Calculated properties

## HfFeCo4 [#216]
DFT (r2SCAN) results
compression modulus: 190 GPa

## bismuth sulfide [#12]
r2SCAN shifted to the HSE06 gap+SOC results
refractive index n (λ → ∞): 3.75
high-frequency dielectric constant ε∞: 14.1
refractive index at 589 nm: 4.69
long-wavelength birefringence: 0.229
birefringence (λ = 589 nm): 0.634
E_onset (direct absorption, α = 1/μm): 1.19 eV
measured: Bi2S3 (orthorhombic, Pnma): electronic permittivity 10.9

## Sc2Zn3Sn3 [Pmmm]
DFT (r2SCAN) results
shear modulus: 29.8 GPa
E: 79.0 GPa
Poisson's coefficient ν: 0.32
mass per unit volume: 6.77 g cm⁻³
bulk modulus −V(∂P/∂V): 74.6 GPa
A^U: 0.35

## Fr2PoSe2 [Cmc21]
r2SCAN+rVV10 results
shortest Po–Se bond length: 2.68 Å
shortest Fr–Se bond length: 3.68 Å

## Na2HoTmSe4 [#10]
r2SCAN+rVV10 results
electron effective mass: 0.51 m_0

## Cu3AuSn [#198]
DFT (r2SCAN) results
reflectance (λ = 450 nm): 61 %
reflectance (λ = 550 nm): 76 %
reflectance (λ = 633 nm): 81 %
reflectance (λ = 650 nm): 81 %

## La12Mn5C15 [#189]
DFT (r2SCAN) results
formation enthalpy: -0.30 eV atom⁻¹

## Sr2LaMn3O9 [C2/c]
r2SCAN+U results
cell volume per atom: 11.4 Å³ per atom

## Ti3Ni4Ga2 [#164]
DFT (r2SCAN) results
shear modulus: 43.9 GPa
E: 121 GPa
Poisson's coefficient ν: 0.38
mass per unit volume: 7.44 g cm⁻³
bulk modulus −V(∂P/∂V): 169 GPa
A^U: 7.8

## Th(HPO3)2 [#164]
r2SCAN+rVV10 results
magnitude of e²qQ/h at the O site: 5.09 MHz
highest ν_NQR(O): 1.52 MHz

## YPd8Ag2 [#12]
DFT (r2SCAN) results
Bader volume averaged over Y sites: 12.8 Å^3
Bader volume averaged over Pd sites: 16.7 Å^3
Bader volume averaged over Ag sites: 15.6 Å^3

## SmZnSn [#194]
DFT (r2SCAN) results
CIELAB lightness L*: 76
a* (CIELAB colour): 5
CIE 1976 b* coordinate: 0.00
chroma in the CIE L*a*b* colour space: 5

## NbPd3Al2 [P4/mmm]
DFT (r2SCAN) results
CIELAB lightness L*: 74
a* (CIELAB colour): 10
CIE 1976 b* coordinate: 6
chroma in the CIE L*a*b* colour space: 12

## CaMg14VO16 [#123]
r2SCAN+U results
calcium electric field gradient (Vzz): -3.97 ×10²¹ V/m²
ηQ(Ca): 0.00
magnitude of e²qQ/h at the Ca site: 3.91 MHz
highest ν_NQR(Ca): 0.838 MHz
vanadium electric field gradient (Vzz): 0.147 ×10²¹ V/m²
ηQ(V): 0.04

## UBrF2 [#63]
r2SCAN+U results
shortest U–F bond length: 2.45 Å
shortest U–Br bond length: 3.04 Å

## KNbWO6 [#46]
DFT (r2SCAN) results
potassium electric field gradient (Vzz): 2.21 ×10²¹ V/m²
ηQ(K): 0.34
magnitude of e²qQ/h at the K site: 3.23 MHz
highest ν_NQR(K): 1.65 MHz
niobium electric field gradient (Vzz): -4.74 ×10²¹ V/m²
ηQ(Nb): 0.75